Within r²SCAN+rVV10, Zn_4/Ge(100)-p(2×2), clean, asymmetric dimers (most stable isomer not lying flat on the surface) is found to have a shortest Zn-Zn internuclear distance in the cluster of 2.38 Å, a nearest-neighbor distance to a surface Ge atom of 2.46 Å, a cluster net charge from Bader analysis of 0.74 e, a Σm_Hirshfeld over the cluster atoms (spin only) of 0.0 μ_B and an adhesion energy relative to the free cluster frozen in its supported geometry (positive = bound) of 4.94 eV.
Within GGA-PBEsol, Zn_6 cluster adsorbed on Ti(0001) (most stable isomer not lying flat on the surface) (remark: the program warned about an electronic state; the slab's magnetism may be an artefact) is found to have a shortest Zn-Zn internuclear distance in the cluster of 2.51 Å, a nearest-neighbor distance to a surface Ti atom of 2.59 Å, a Σm_Hirshfeld over the cluster atoms (spin only) of 0.0 μ_B and an adhesion energy relative to the free cluster frozen in its supported geometry (positive = bound) of 9.42 eV.